FeO8Pt2Sb (001) [P2] / r2SCAN+U (remark: may be polar) / γ_surf 1.8 J/m²
Mn3O11Ta6 [P-3m1] / r2SCAN+U (remark: the magnetic order is undecided) / maximum on-site magnetic moment 4.21 μB / saturation magnetization 0.00 T / energy of the lowest non-ferromagnetic order relative to the ferromagnetic state -29 meV per magnetic atom